At the r2SCAN level, a (10-2)-oriented surface of LaN5Zr3 (space group C2/m) shows a surface energy of 1.6 J/m2.

According to r2SCAN, a (11-1)-oriented surface of K4P2O6·4H2O (space group Cc) has a surface energy of 0.3 J/m2.

According to r2SCAN+rVV10, the (001) surface of Lu3Pd4 (space group I4/mmm) has a surface energy of 1.6 J/m2.

According to r2SCAN+rVV10, a (110)-oriented surface of N2O6Ra (space group Pa-3) has a surface energy of 0.4 J/m2.

At the r2SCAN level, a (10-10)-oriented surface of AlCMn2 (space group P6_3/mmc) shows a surface energy of 1.7 J/m2.

According to r2SCAN, a (0001)-oriented surface of AlLaPt2 (space group P6_3/mmc) (another cut) has a surface energy of 1.4 J/m2.

According to r2SCAN, a (111)-oriented surface of Cl12Cr2In3KV2 (space group C2) (remark: may be polar) has a surface energy of 0.3 J/m2.

According to r2SCAN, a (0001)-oriented surface of Co3RhSn4 (space group P-62m) has a surface energy of 1.0 J/m2.

According to r2SCAN, a (10-10)-oriented surface of 6H hexagonal perovskite BaGeO3 has a surface energy of 0.9 J/m2.

At the r2SCAN level, the (001) surface of Ni11IrTe8 (space group Pm) (no spin) shows a surface energy of 0.3 J/m2.

According to r2SCAN, a (230)-oriented surface of NbO2 (space group P2_1/c) has a surface energy of 1.2 J/m2.

At the r2SCAN level, a (0001)-oriented surface of CTh2 (space group P-3m1) shows a surface energy of 0.7 J/m2.

At the r2SCAN level, a (104)-oriented surface of CuLa2LiO2Se2 (space group P4/nmm) shows a surface energy of 0.6 J/m2.

At the r2SCAN+rVV10 level, a (11-1)-oriented surface of N3SbZn2 (space group Cc) (remark: may be polar) shows a surface energy of 1.4 J/m2.

At the r2SCAN level, a (210)-oriented surface of LiNiTb4 (space group P4/mcc) (remark: perhaps lowered by a distortion) shows a surface energy of 0.8 J/m2.

According to r2SCAN+rVV10, a (110)-oriented surface of Hg4Mg3S13Si3 (space group P-43n) (remark: perhaps lowered by a distortion) has a surface energy of 0.2 J/m2.